Computed values

r2SCAN meta-GGA predicts that Pd14AuGe (No. 38) has a total spin moment M_spin with spin–orbit coupling (SOC) of 2.68 μB per formula unit.

r2SCAN meta-GGA predicts that Sr4RhSb (C2/c) has a formation energy per atom of -0.59 eV per atom.

HSE06 hybrid DFT predicts that K3Sn5Cl3F10 (No. 63) has a calculated direct gap Eg^dir of 4.01 eV, a calculated band gap including spin-orbit coupling of 3.97 eV and a calculated SOC-corrected minimum direct gap of 3.99 eV.

r2SCAN+U shifted to the HSE06 gap predicts that RbUBr4 (No. 15) has an ion-clamped dielectric constant of 10.3, an index of refraction n for 589 nm light of 1.68, a birefringence in the long-wavelength limit of 3.059, a birefringence Δn at 589 nm of 0.883, a direct absorption edge (α = 1 μm⁻¹) of 0.60 eV and a calculated blueshift of the absorption onset from the bandgap of 0.00 eV.

r2SCAN+U predicts that RbCoSbF6 (No. 143) has a cobalt site moment of 2.61 μB.

r2SCAN meta-GGA predicts that double perovskite Sr2EuRuO6 has a Ru NQCC (absolute value) of 11.8 MHz and a highest nuclear quadrupole resonance frequency of ruthenium of 3.48 MHz.

HSE06 hybrid DFT gives C15H11NO (No. 2) a calculated direct gap Eg^dir of 3.53 eV and a calculated band gap including spin-orbit coupling of 3.33 eV.

r2SCAN meta-GGA gives CaLaMg2In2 (P-3m1) a mean Bader atomic volume of calcium of 16.4 Å^3, a mean Bader atomic volume of lanthanum of 26.7 Å^3, a mean Bader atomic volume of magnesium of 11.4 Å^3 and a mean Bader atomic volume of indium of 50.6 Å^3.